DFT results

Task: estimate the HSEsol result for an ultrathin sheet of Pt₄Se₅STe₂ (remark: doubtful: it includes the strain energy of another functional's geometry).
Answer: mixing energy relative to isostructural Pt₂Se₃Te and Pt₂S₃Te sheets 0.333 meV per atom